Simulation summary

Calculations on VCl5 (vanadium pentachloride) in P-1 with r²SCAN+rVV10 yield a Bader volume averaged over V sites of 7.8 Å3 and a Bader volume averaged over Cl sites of 26.6 Å3. With r2SCAN meta-GGA, we obtain for IrLa2Ni3P4 in P-4m2 a Bader volume averaged over La sites of 19.0 Å3, a Bader volume averaged over Ni sites of 11.9 Å3, a Bader volume averaged over Ir sites of 19.1 Å3 and a Bader volume averaged over P sites of 16.4 Å3. With r²SCAN+rVV10, we obtain for Cs2AgHgCl5 in Cmc21 a Bader volume averaged over Cs sites of 36.7 Å3, a Bader volume averaged over Ag sites of 24.6 Å3, a Bader volume averaged over Hg sites of 20.8 Å3 and a Bader volume averaged over Cl sites of 31.9 Å3. Calculations on Al2Ga7Y3 in Cmmm with r2SCAN meta-GGA yield a Bader volume averaged over Y sites of 16.6 Å3, a Bader volume averaged over Ga sites of 23.1 Å3 and a Bader volume averaged over Al sites of 12.0 Å3. Calculations on AcGaSe2 in P21/m with r²SCAN+rVV10 yield a Bader volume averaged over Ga sites of 19.8 Å3, a Bader volume averaged over Ac sites of 24.4 Å3 and a Bader volume averaged over Se sites of 31.3 Å3. Calculations on MnSi2Ti8 in Immm with r2SCAN meta-GGA yield a Bader volume averaged over Ti sites of 12.5 Å3, a Bader volume averaged over Mn sites of 21.6 Å3 and a Bader volume averaged over Si sites of 24.5 Å3. With r2SCAN meta-GGA, we obtain for AgAlLa2 in P4/mmm a Bader volume averaged over La sites of 25.4 Å3, a Bader volume averaged over Ag sites of 29.6 Å3 and a Bader volume averaged over Al sites of 30.1 Å3. With r2SCAN meta-GGA, we obtain for Cu2GaNiS4 in I-42m a Bader volume averaged over Cu sites of 13.1 Å3, a Bader volume averaged over Ni sites of 12.5 Å3, a Bader volume averaged over Ga sites of 12.4 Å3 and a Bader volume averaged over S sites of 23.0 Å3. With r²SCAN+rVV10, we obtain for Cs13Nb2In6As10 in P-1 a Bader volume averaged over Cs sites of 39.6 Å3, a Bader volume averaged over Nb sites of 16.7 Å3, a Bader volume averaged over In sites of 33.2 Å3 and a Bader volume averaged over As sites of 40.4 Å3. With r2SCAN meta-GGA, we obtain for Co6Sc12Si in Im-3 a Bader volume averaged over Sc sites of 13.6 Å3, a Bader volume averaged over Co sites of 23.4 Å3 and a Bader volume averaged over Si sites of 37.3 Å3. With r²SCAN+rVV10, we obtain for AuNaSe2Sr in P2/c a Bader volume averaged over Na sites of 9.3 Å3, a Bader volume averaged over Sr sites of 19.9 Å3, a Bader volume averaged over Au sites of 31.5 Å3 and a Bader volume averaged over Se sites of 37.0 Å3. Calculations on Cl6GaRbU in P-31c with r²SCAN+U yield a Bader volume averaged over Rb sites of 30.0 Å3, a Bader volume averaged over Ga sites of 24.4 Å3, a Bader volume averaged over U sites of 19.1 Å3 and a Bader volume averaged over Cl sites of 36.4 Å3. Calculations on Ca2La4N2Sb3 in I4/mmm with r²SCAN+rVV10 yield a Bader volume averaged over Ca sites of 16.0 Å3, a Bader volume averaged over La sites of 22.7 Å3, a Bader volume averaged over Sb sites of 50.9 Å3 and a Bader volume averaged over N sites of 18.2 Å3. Calculations on CoNiV in Cmcm with r2SCAN meta-GGA yield a Bader volume averaged over V sites of 9.4 Å3, a Bader volume averaged over Co sites of 12.7 Å3 and a Bader volume averaged over Ni sites of 11.9 Å3. Calculations on Al(OH)2Cl·2H2O in C2/c with r²SCAN+rVV10 yield a Bader volume averaged over Al sites of 3.1 Å3, a Bader volume averaged over O sites of 16.3 Å3, a Bader volume averaged over H sites of 2.1 Å3 and a Bader volume averaged over Cl sites of 34.4 Å3. With r2SCAN meta-GGA, we obtain for Al2GaZn5 in Pbam a Bader volume averaged over Zn sites of 15.6 Å3, a Bader volume averaged over Ga sites of 18.1 Å3 and a Bader volume averaged over Al sites of 12.7 Å3.